{"compound": "monoclinic Li4GdBiO6", "space_group": "C2, monoclinic", "method": "r2SCAN", "magnitude of the Gd spin magnetic moment with spin-orbit coupling [Bohr magnetons]": 6.82, "total spin mag. moment incl. SO coupling [μB per formula unit]": 6.97}